Calculated properties

Task: estimate the r2SCAN shifted to the HSE06 gap result for CuGaS$_4$Zn$_2$ (I-42m, no. 121).
Answer: refractive index at long wavelengths 2.41, electronic permittivity 5.78, refractive index at 589 nm 2.54, birefringence at long wavelengths 0.023, birefringence at 589 nm 0.030 and onset of direct absorption at 1 per μm 2.72 eV

Task: estimate the r2SCAN+U shifted to the HSE06 gap result for FeGe$_2$MgO$_6$ (C2/c, no. 15).
Answer: refractive index at long wavelengths 1.86, electronic permittivity 3.46, refractive index at 589 nm 1.90, birefringence at long wavelengths 0.034, birefringence at 589 nm 0.041 and onset of direct absorption at 1 per μm 3.55 eV

Q: What does r2SCAN+rVV10 shifted to the HSE06 gap give for LiNpRbSe$_3$ (Cmcm, no. 63)?
A: The refractive index at long wavelengths is 2.33, the electronic permittivity is 5.43, the refractive index at 589 nm is 2.63, the birefringence at long wavelengths is 0.277, the birefringence at 589 nm is 0.536 and the onset of direct absorption at 1 per μm is 2.15 eV.

Task: estimate the r2SCAN shifted to the HSE06 gap result for EuFeOSe (Cmc21).
Answer: refractive index at long wavelengths 2.70, electronic permittivity 7.30, refractive index at 589 nm 3.63, birefringence at long wavelengths 0.286, birefringence at 589 nm 0.517 and onset of direct absorption at 1 per μm 1.78 eV

Task: estimate the r2SCAN+rVV10 shifted to the HSE06 gap result for InScSr$_2$Te$_5$ (Cmc2$_1$, no. 36).
Answer: refractive index at long wavelengths 2.88, electronic permittivity 8.27, refractive index at 589 nm 3.41, birefringence at long wavelengths 0.150, birefringence at 589 nm 0.292 and onset of direct absorption at 1 per μm 1.66 eV

Q: What does r2SCAN+rVV10 shifted to the HSE06 gap give for ClF$_3$Sb (Pm, no. 6)?
A: The refractive index at long wavelengths is 1.69, the electronic permittivity is 2.84, the refractive index at 589 nm is 1.72, the birefringence at long wavelengths is 0.170, the birefringence at 589 nm is 0.191 and the Abbe number is 30.

Q: What does r2SCAN shifted to the HSE06 gap with spin–orbit coupling give for TlBeBr3 (C2/m)?
A: The refractive index at long wavelengths is 2.02, the electronic permittivity is 4.07, the refractive index at 589 nm is 2.08, the birefringence at long wavelengths is 0.039, the birefringence at 589 nm is 0.043 and the Abbe number is 22.

Task: estimate the r2SCAN+rVV10 shifted to the HSE06 gap result for K$_2$NpSe$_4$Y (P2/m, no. 10).
Answer: refractive index at long wavelengths 2.33, electronic permittivity 5.45, refractive index at 589 nm 2.59, birefringence at long wavelengths 0.301, birefringence at 589 nm 0.470 and onset of direct absorption at 1 per μm 1.61 eV